## La2InGe2 (space group P4/mbm), Zr at the La position (Zr_La), 25% Zr
LDA results
electronic density of states near the Fermi level (within about 0.4 eV): 0.433 states/eV per atom

## IrCu2 (space group P-3m1), Co at the Cu position (Co_Cu), 1 in 18
PBEsol results
electronic density of states near the Fermi level (within about 0.4 eV): 0.772 states/eV per atom
spin polarization P close to the Fermi level: -10.81 %
net magnetic moment of the simulation cell (spin only): 1.905 μ_B
max. atomic spin moment m_s: 1.438 μ_B

## Zr2FeSi2 (space group C2/m), neutral vacancy on the Fe sublattice (V_Fe), 30-atom cell
PBEsol results
electronic density of states near the Fermi level (within about 0.4 eV): 0.648 states/eV per atom

## τ-Co20Al3B6, Br at the B position (Br_B), 1 in 6
LDA results
electronic density of states near the Fermi level (within about 0.4 eV): 1.192 states/eV per atom
spin polarization P close to the Fermi level: -38.50 %
max. atomic spin moment m_s: 1.138 μ_B

## La3Pd5Si (space group C2/m), Co at the Pd position (Co_Pd) (12-fold site), 1 in 20
r2SCAN results
electronic density of states near the Fermi level (within about 0.4 eV): 0.495 states/eV per atom
spin polarization P close to the Fermi level: -3.09 %
net magnetic moment of the simulation cell (spin only): 1.591 μ_B
max. atomic spin moment m_s: 1.709 μ_B

## Hf4C3O (space group Cmmm), B at the C position (B_C) (site 1 of 2), 1 in 12
r2SCAN results
electronic density of states near the Fermi level (within about 0.4 eV): 0.215 states/eV per atom

## Na6FeS4 (space group P63mc), Cu substituting for Fe, 1 in 4
r2SCAN results
remark: doubtful: the run may have ended in a false, metastable or unconverged electronic or spin state
electronic density of states near the Fermi level (within about 0.4 eV): 0.216 states/eV per atom
spin polarization P close to the Fermi level: -89.15 %

## MgTaRuCo (space group F-43m), Ir substituting for Co, 1 in 8
WC results
electronic density of states near the Fermi level (within about 0.4 eV): 0.308 states/eV per atom

## Zr2TiN (space group Immm), neutral H interstitial, 36-atom cell
HISS results
electronic density of states near the Fermi level (within about 0.4 eV): 0.399 states/eV per atom

## CaLa2SnN (space group P4/mmm), neutral vacancy on the La sublattice (V_La), 30-atom cell
r2SCAN+rVV10+SOC results
electronic density of states near the Fermi level (within about 0.4 eV): 0.335 states/eV per atom

## Zr2TiMoC4 (space group P-1), Si at the C position (Si_C) (next to 2 Mo, 1 Ti and 3 Zr), 1 in 16
HSE06 results
electronic density of states near the Fermi level (within about 0.4 eV): 0.214 states/eV per atom

## Ti2In5 (space group P4/mbm), Pd at the In position (Pd_In) (site 2 of 2), 1 in 20
PBEsol results
electronic density of states near the Fermi level (within about 0.4 eV): 0.726 states/eV per atom

## MgYSn2 (space group P4/mmm), neutral Sn-on-Y antisite (Sn_Y), 32-atom cell
PBEsol results
electronic density of states near the Fermi level (within about 0.4 eV): 0.470 states/eV per atom

## BaAgAl3 (space group I4mm), neutral Al vacancy (4-fold site), 25-atom cell
PBEsol results
electronic density of states near the Fermi level (within about 0.4 eV): 0.456 states/eV per atom

## MgIn8Bi6 (space group R-3), Pb substituting for Bi, 1 in 12
BEEF-vdW results
electronic density of states near the Fermi level (within about 0.4 eV): 0.454 states/eV per atom

## Mn3Fe6PdNi2 (space group P4mm), Co at the Ni position (Co_Ni) (next to 8 Fe and 4 Mn), 1 in 8
r2SCAN results
electronic density of states near the Fermi level (within about 0.4 eV): 0.634 states/eV per atom
spin polarization P close to the Fermi level: -52.78 %
net magnetic moment of the simulation cell (spin only): 120.8 μ_B
max. atomic spin moment m_s: 3.652 μ_B

## MgLa2Ir3Ge4 (space group P-4m2), In at the Mg position (In_Mg), 1 in 4
r2SCAN+SOC results
electronic density of states near the Fermi level (within about 0.4 eV): 0.538 states/eV per atom

## Cr3MnGa2 (space group P4mm)
PBEsol results
electronic density of states near the Fermi level (within about 0.4 eV): 0.792 states/eV per atom

## La3Al3TlSn2 (space group Cm)
optB88-vdW results
electronic density of states near the Fermi level (within about 0.4 eV): 0.418 states/eV per atom

## TaIrRh (space group P6_3/mmc)
PBEsol results
electronic density of states near the Fermi level (within about 0.4 eV): 0.637 states/eV per atom

## HfFe5 (space group F-43m)
HSE06 results
electronic density of states near the Fermi level (within about 0.4 eV): 0.233 states/eV per atom
spin polarization P close to the Fermi level: 25.85 %
max. atomic spin moment m_s: 3.124 μ_B

## Pt7PdGe3Si5 (space group Pm)
PBEsol results
electronic density of states near the Fermi level (within about 0.4 eV): 0.263 states/eV per atom

## La5As4S (space group Fmmm), Al at the As position (Al_As) (site 1 of 2), 1 in 12
r2SCAN results
electronic density of states near the Fermi level (within about 0.4 eV): 0.286 states/eV per atom

## ordered Sc3.5Ga1.5N (space group Cmmm), neutral vacancy on the Sc sublattice (V_Sc) (site 1 of 4), 24-atom cell
LDA results
electronic density of states near the Fermi level (within about 0.4 eV): 0.581 states/eV per atom

## Pd3S4 (space group Fd-3m), Se at the S position (Se_S), 1 in 32
AM05 results
electronic density of states near the Fermi level (within about 0.4 eV): 0.457 states/eV per atom

## MgIrZn2O6 (space group R3)
MS-PBEl results
electronic density of states near the Fermi level (within about 0.4 eV): 0.545 states/eV per atom

## MgAlB4 (space group P6/mmm), In substituting for Mg, 1 in 4
PBEsol results
electronic density of states near the Fermi level (within about 0.4 eV): 0.097 states/eV per atom

## bcc tungsten
TPSS results
electronic density of states near the Fermi level (within about 0.4 eV): 0.498 states/eV per atom

## IrPt4Pd3 (space group C2/m)
PBEsol results
electronic density of states near the Fermi level (within about 0.4 eV): 1.450 states/eV per atom

## Zr4FeNiAs2 (space group Pm)
HSE06 results
electronic density of states near the Fermi level (within about 0.4 eV): 0.557 states/eV per atom

## Ca3Pt7Zn2 (space group C2/m), Ag at the Zn position (Ag_Zn), 1 in 6
rev-vdW-DF2 results
electronic density of states near the Fermi level (within about 0.4 eV): 0.523 states/eV per atom

## Ta2MoN3 (space group P-62m), neutral Ta-on-Mo antisite, 36-atom cell
LDA results
remark: doubtful: the cells may differ in a second way, such as a distortion that only some of them made, so their differences needn't come from the stated change
electronic density of states near the Fermi level (within about 0.4 eV): 0.318 states/eV per atom